Task: estimate the ωB97M-V/SMD//B3LYP-D4 with no outer waters result for aqueous [Ti(OH)2(H2O)4]⁺ (octahedral, doublet).
Answer: Wiberg bond index (WBI) between Ti and the hydroxo ligand 0.80, minimum titanium–water Wiberg bond index 0.26 and highest Wiberg bond index (WBI) between Ti and a coordinated water molecule 0.32